Calculated properties

According to r2SCAN, BiPtK in P213 has a ΔE vs. competing phases of 20 meV per atom.
At the r2SCAN level, CuV2O6 in I4122 shows a ΔE vs. competing phases of 87 meV per atom.
According to r²SCAN+rVV10, Rb3SbSe2F4 in C2 has a ΔE vs. competing phases of 44 meV per atom.
According to PBE, IrSi2 in Fm-3m has a ΔE vs. competing phases of 49 meV per atom.
At the r²SCAN+rVV10 level, KOH·2H2O in P4mm shows a ΔE vs. competing phases of -5 meV per atom.
According to r²SCAN+U, PdMnAc2O6 in Fm-3m has a ΔE vs. competing phases of 40 meV per atom.
At the r²SCAN+rVV10 level, Sn3PbO8 in Pmn21 shows a ΔE vs. competing phases of 11 meV per atom.
At the r2SCAN level, OsCu2Na3O6 in C2/m shows a ΔE vs. competing phases of 19 meV per atom.
At the r²SCAN+U level, CrNpO6 in P42/m shows a ΔE vs. competing phases of 13 meV per atom.
According to r²SCAN+U, RbFeSiO4 in Pna21 has a ΔE vs. competing phases of -20 meV per atom.
At the r2SCAN level, CuZn2AlTe4 in I-42m shows a ΔE vs. competing phases of 0 meV per atom.
At the r2SCAN level, RhMn3Sc2 in P63/mmc shows a ΔE vs. competing phases of 45 meV per atom and an electronic density of states at the Fermi level N(EF) of 0.74 per eV per atom.